First-principles data

TASK predicts that the (100) surface plane of Al$_6$PAs$_5$ in C2 (17.9 Å thick film) has a conduction band minimum below the vacuum level of 4.0 eV. r²SCAN gives the (110) surface plane of KIn$_2$ClBr$_2$ in I4/mmm (9.6 Å thick film) a conduction band minimum below the vacuum level of 2.5 eV. HSE06+D3 predicts that a 2D sheet of SbGaSe$_2$Te in Pm (2-layer slab) (remark: doubtful) has a conduction band minimum below the vacuum level of 5.4 eV. GGA-PBEsol gives a thin film exposing the (010) face of KCNS (about 13 Å thick, with oxygen in place of the outermost sulfur) a conduction band minimum below the vacuum level of 1.4 eV. DFT-LDA predicts that a 2D sheet of GeTe has a conduction band minimum below the vacuum level of 3.7 eV. rVV10 gives a 2D sheet of AuInTe$_2$ in Pccm (2-layer slab) a conduction band minimum below the vacuum level of 4.6 eV. r²SCAN predicts that the (11-20) surface of WAlN2 in P3m1 (6.0 Å film) has a conduction band minimum below the vacuum level of 3.7 eV. EV93 gives the (11-20) surface plane of Tl$_3$OAt in P6$_3$/mmc (10.8 Å thick film) a conduction band minimum below the vacuum level of 2.6 eV.